Computed values

surface reaction CH2C* → CHC* + H* on the Si-terminated PtSi(011) surface (axes b < a < c)
functional: optB88-vdW//rev-vdW-DF2
remark: the same calculation in rev-vdW-DF2 missed its lab check; the surface itself rearranges
activation barrier relative to the adsorbed reactant: 0.86 eV

CH3C(C)CH3* → CH3C(C)CH2* + H* on Ni(111)
functional: rev-vdW-DF2
remark: this method missed its lab check
activation barrier relative to the adsorbed reactant: 0.80 eV